DFT results

Formula & Symmetry & Theory & Remark & Result \\
\hline
Ag3SBr & Cmcm & r2SCAN meta-GGA & - & average QTAIM atomic volume of Ag 20.9 Å^3; average QTAIM atomic volume of S 19.7 Å^3; average QTAIM atomic volume of Br 30.1 Å^3 \\
Ca3Mn3N5 & P-1 & r2SCAN meta-GGA & - & ratio of bulk modulus to shear modulus 2.16; longitudinal acoustic velocity 6.45 km s⁻¹; transverse elastic wave velocity vt 3.45 km s⁻¹; average sound velocity 3.86 km s⁻¹; TD 484 K; theoretical minimum κL 1.3 W m-1 K-1 \\
Eu2ZnP2 & Cmc2_1 & r2SCAN meta-GGA & - & ε′(633 nm) 9.8; imaginary part of the dielectric constant at a wavelength of 633 nm 3.6 \\
Y3CoNi & C2/m & r2SCAN meta-GGA & metallic, and in good metals electrons carry most of the heat & ratio of bulk modulus to shear modulus 2.48; longitudinal acoustic velocity 3.94 km s⁻¹; transverse elastic wave velocity vt 2.02 km s⁻¹; average sound velocity 2.26 km s⁻¹; TD 237 K; theoretical minimum κL 0.55 W m-1 K-1 \\
La2PtCu3 & Pmm2 & r2SCAN meta-GGA & - & imaginary part of the interband dielectric function at 0.5 eV 57; imaginary part of the interband dielectric function at 0.75 eV 47; imaginary part of the interband dielectric function at 1 eV 37; imaginary part of the interband dielectric function at 1.25 eV 32; imaginary part of the interband dielectric function at 1.5 eV 19; imaginary part of the interband dielectric function at 2 eV 8.6 \\
Bi3NiMn2O9 & C2/c & r2SCAN+U & - & unsigned on-site spin magnetic moment (Ni, w/ SOC) 1.63 μB; unsigned on-site spin magnetic moment (Mn, w/ SOC) 3.14 μB; total spin moment M_spin with spin–orbit coupling (SOC) 8.99 μB per formula unit \\
C16H11Cl7CoN3 & P-1 & r2SCAN+rVV10 & - & average QTAIM atomic volume of Co 7.9 Å^3; average QTAIM atomic volume of C 9.8 Å^3; average QTAIM atomic volume of N 10.9 Å^3; average QTAIM atomic volume of H 5.7 Å^3; average QTAIM atomic volume of Cl 29.7 Å^3 \\
RbLi2ScCl6 & R-3 & r2SCAN+SOC & - & spin splitting ΔEVB 0.00 meV; k-linear spin-splitting coefficient of the valence band 0.00 eV Å; spin-splitting energy ΔE (CB) 0.00 meV; spin-splitting coefficient α for conduction electrons 0.00 eV Å \\
LaSiTe3 & P2_1/c & r2SCAN+rVV10 & - & shear modulus 18.8 GPa; Young's modulus 48.7 GPa; Poisson's ratio ν 0.29; crystal density 5.69 g/cc; bulk modulus 38.3 GPa; universal anisotropy index A^U 0.68 \\
SrCoRhAs2 & I-4m2 & r2SCAN meta-GGA & - & average spin moment per Co atom including induced moments 1.48 μB \\
Ce2(CN2)N2 & P-3m1 & r2SCAN meta-GGA & - & average QTAIM atomic volume of Ce 17.1 Å^3; average QTAIM atomic volume of C 8.1 Å^3; average QTAIM atomic volume of N 15.8 Å^3 \\
Ga2SBr2 & P2_1/m & r2SCAN+rVV10 & - & Bader partial charge averaged over Ga sites 0.93 e; Bader partial charge averaged over S sites -0.83 e; Bader partial charge averaged over Br sites -0.52 e \\
Zr5Zn3 & Cmmm & r2SCAN meta-GGA & - & perceptual lightness L* 80; CIELAB red-green coordinate a* 1; CIELAB b* 5; CIE 1976 a,b chroma 5 \\
Sc4CuAgGa2 & R-3m & r2SCAN meta-GGA & - & ρ × λ (worst axis) 17.6 ×10⁻¹⁶ Ω m² \\
Ac2ReO5 & I4/m & r2SCAN meta-GGA & - & conduction-band effective mass parallel to the ab plane 9.5 m_0; electron effective mass along c 6.6 m_0 \\
Zr3Zn11 & Immm & r2SCAN meta-GGA & - & average QTAIM atomic volume of Zr 15.7 Å^3; average QTAIM atomic volume of Zn 15.8 Å^3 \\